A (110) slab of cubic double perovskite barium holmium tantalate (11.9 Å slab) was studied in PET-OMat-S (machine-learned potential), where its surface energy equals 1.22 J/m2.
Within r2SCAN+D3(BJ)-ATM, the (001) surface of Sr2La2O5 (Cmce) (13.6 Å film) is found to have a surface energy of 1.57 J/m2.
A (110) slab of Pd1 Zn5 (No. 38) (4.6 Å slab) was studied in PET-OMat-S (machine-learned potential) (remark: doubtful), where its surface energy equals 0.64 J/m2.
Within SCAN+rVV10, a (100) slab of Ca1 Ge1 Pt1 (No. 44) (6.5 Å slab) (remark: doubtful: it includes the strain energy of another functional's geometry) is found to have a surface energy of 1.39 J/m2.
A (110) slab of Cu1 Ir1 O4 (No. 109) (4.4 Å slab) was studied in PBEsol, where its surface energy equals 1.10 J/m2.
A (110) slab of In4 Mn1 Rh5 (No. 123) (4.5 Å slab) was studied in HSE06 (remark: doubtful: it includes the strain energy of another functional's geometry), where its surface energy equals 1.48 J/m2.
Within LDA, a (11-20) slab of Al1 C2 Nb4 P1 (No. 187) (4.8 Å slab) (remark: doubtful: it includes the strain energy of another functional's geometry) is found to have a surface energy of 2.89 J/m2.
The (100) surface of RbHS (Cmcm) (4.9 Å film) was studied in PBEsol, where its surface energy equals 0.17 J/m2.
A (10-10) slab of As2 La2 Pt1 (No. 194) (15.0 Å slab) was studied in PET-OMat-S (machine-learned potential), where its surface energy equals 1.15 J/m2.
A (110) slab of Ba1 Cu4 P2 (No. 12) (7.6 Å slab) was studied in MS0 (remark: doubtful: it includes the strain energy of another functional's geometry), where its surface energy equals 0.80 J/m2.
A (100) slab of Ca1 Cu2 O3 (No. 59) (4.1 Å slab) was studied in SG4 (remark: doubtful: it includes the strain energy of another functional's geometry), where its surface energy equals 0.81 J/m2.
Within r2SCAN, a (10-11) slab of Mo2 Nb2 V3 (No. 166) (11.2 Å slab) is found to have a surface energy of 2.92 J/m2.
A (11-20) slab of Cu7 Pd2 (No. 162) (6.8 Å slab) was studied in BEEF-vdW (remark: doubtful: it includes the strain energy of another functional's geometry), where its surface energy equals 1.42 J/m2.
Within r2SCAN+rVV10, a (010) slab of Al1 Cs6 Sb3 (No. 11) (9.7 Å slab) (remark: doubtful: it includes the strain energy of another functional's geometry) is found to have a surface energy of 0.36 J/m2.
Within PBEsol, a (11-20) slab of AlB2-type terbium diboride (8.0 Å slab) is found to have a surface energy of 2.38 J/m2.
Within PBEsol, a (001) slab of Se4 Ti5 (No. 87) (5.1 Å slab) is found to have a surface energy of 1.43 J/m2.
A (110) slab of Fe3 Pd5 (No. 123) (9.6 Å slab) was studied in PBEsol, where its surface energy equals 2.06 J/m2.
Within PBEsol, a (100) slab of Sb1 Sc5 Se5 (No. 12) (5.8 Å slab) is found to have a surface energy of 1.45 J/m2.
Within optPBE-vdW, the (11-20) surface of AgCuAl3 (P-3m1) (8.4 Å film) (remark: doubtful: it includes the strain energy of another functional's geometry) is found to have a surface energy of 0.77 J/m2.
Within PBEsol, the (100) surface of BaSr2CaSb2O (I4mm) (7.4 Å film) is found to have a surface energy of 0.74 J/m2.
Within r2SCAN+rVV10, a (010) slab of Bi1 O6 Pb2 Sc1 (No. 14) (5.8 Å slab) is found to have a surface energy of 0.94 J/m2.
Within SevenNet-0 (machine-learned potential), a (001) slab of Ge1 Mn4 S8 (No. 216) (9.3 Å slab) is found to have a surface energy of 0.15 J/m2.
A (10-11) slab of Ag2 Al2 Cu1 (No. 166) (4.9 Å slab) was studied in HISS (remark: doubtful: it includes the strain energy of another functional's geometry), where its surface energy equals 1.03 J/m2.
Within HISS, a (100) slab of Al1 Pt5 (No. 12) (22.9 Å slab) (remark: doubtful: it includes the strain energy of another functional's geometry) is found to have a surface energy of 1.71 J/m2.